First-principles data

Within r2SCAN meta-GGA, tetragonal Sr2Cu3AlGe4 (space group P-4m2) is found to have a heat of formation of -0.41 eV atom⁻¹.